According to GFN1-xTB (tight binding), ZrTiV4N2 (space group Imma) has a cell volume per atom of 11.3 Å3/atom.